First-principles data

1. low-cristobalite SiO2(101) carrying 4.9 single (Q³) SiOH groups per 100 Å², reaction O-H* + Si2Cl6 + NH3 → O-Si(SiCl3)Cl2* + NH3·HCl (first ligand exchange; SiCl3 = trichlorosilyl), lateral cell size 1.63 nm²: HSE06-D3(BJ)//r²SCAN+rVV10 (remark: r2SCAN+rVV10 missed its lab check on barriers; the saddle covers only part of the step) ΔE‡ relative to the adsorbed reactants 0.37 eV, saddle-point energy relative to the reactant asymptote -1.12 eV